Computed values

At the HISS level, the Ni3C (11-20) surface [No. 182] (6.8 Å film) shows a WF of 4.66 eV.
According to mTASK, a (001) film of InVO4 (about 7 Å thick, with S for the outermost O) (remark: doubtful) has a WF of 5.23 eV.